formula	symmetry	case	functional	remark	isotropic hyperfine coupling constant a_iso of ⁹⁹Tc [MHz]	⁹⁹Tc dipolar hyperfine constant b (A∥ = a + 2b) [MHz]
β-Ga2O3	C2/m	substitutional Tc impurity at the Ga site, charge +3, spin 1/2, on the Ga site with 4 O at a mean 1.84 Å, about Cs symmetry, nucleus: Tc with 4 O at 1.73 to 1.76 Å, part of the defect and with the most spin	PBEsol on HSE06 geometries	transition-metal guests' couplings missed their lab check; the orbital term is left out, and may be large	-55.4	110
wurtzite zinc oxide	P63mc	substitutional Tc on the Zn site, charge +2, spin 1/2, about Cs symmetry, nucleus: Tc with 5 O at 1.84 to 2.15 Å, part of the defect and with the most spin	PBEsol on HSE06 geometries	transition-metal guests' couplings missed their lab check; the ground state is unsure; the orbital term is left out, and may be large	-243	-119